Simulation summary

According to HSE06 hybrid DFT, indium substituting for gallium in beta-gallium sesquioxide has a μ_spin(q = 0) of 0 Bohr magnetons.
According to HSE06 hybrid DFT, Na on Mg's site in MgO [Fm-3m] has a μ_spin(q = 0) of 1 Bohr magnetons and a μ_spin(q = -1) of 0 Bohr magnetons.